Hg2ZnTe3 (I-4m2), (100) surface, t_film = 6.7 Å / r2SCAN / E_vac − E_CBM: 3.95 eV
TiV5Sb2 (P-4m2), indium-for-antimony substitution, 1 of 8 replaced / PBEsol / substitution energy: 1.57 eV
MgPdNiIn (F-43m), copper-for-palladium substitution, 12.5% Cu-doped / v2-sregTM / N(E) within ~0.4 eV of EF: 0.494 states/eV per atom
AlGa3S4F4 (P3m1) / rVV10 / bulk modulus K: 38 GPa
ordered In0.75Ga0.25Te (Pmmm), neutral tellurium self-interstitial, relative to the pure elements, supercell of 32 atoms / PBEsol / formation energy: 1.95 eV
RhRu6 (C2/m) / SG4 / atomic volume: 13.4 Å³ per atom
RbNaIrF6 (P312), neutral interstitial lithium atom, 27-atom simulation cell / r²SCAN+D3(BJ) / total spin magnetic moment of the cell: 2 Bohr magnetons / maximum local spin moment: 0.404 Bohr magnetons
RbCdInCl6 (P312) / HSE06 / calculated band gap: 5.01 eV
Zr2Pd9Zn (P4/mmm) / r2SCAN / N(E) within ~0.4 eV of EF: 0.473 states/eV per atom
RbLiPdF6 (P312), (11-20) surface, 10.5 Å film / BEEF-vdW / ionization energy: 7.47 eV
In4GaP4As (I-4m2), (100) surface, 8.2 Å film / r2SCAN (remark: doubtful: it includes the strain energy of another functional's geometry) / surface energy σ: 0.69 J m-2
VW2GeSi5 (I4mm), neutral silicon antisite on the germanium site, 36-atom simulation cell / r2SCAN / average outward displacement of the defect's nearest neighbors: -0.025 Å / maximum displacement of a host atom from its unrelaxed position: 0.032 Å
TiRuNiAl (F-43m), neutral titanium antisite on the nickel site, relative to the pure elements, supercell of 32 atoms / BLYP (remark: doubtful: it includes the strain energy of another functional's geometry) / formation energy: 1.03 eV
Nb3Ru4Al (P4/mmm), neutral niobium antisite on the aluminum site, relative to the pure elements, supercell of 32 atoms / PBEsol / formation energy: 1.41 eV
Ru7CoAl8 (Cmmm), Cu substituting for Ru (site 1 of 4), 1 in 14 / PBEsol / lattice parameter a: 5.922 Å / unit-cell edge length b: 8.370 Å / c lattice constant: 8.363 Å / average distance from the dopant site to its 8 nearest neighbors: 2.612 Å / relative change in mean atomic volume: -0.206 %
V4N3 (I4/mmm), Fe substituting for V (5-fold site), 1 in 20 / r²SCAN+rVV10 (remark: doubtful) / substitution energy: 2.01 eV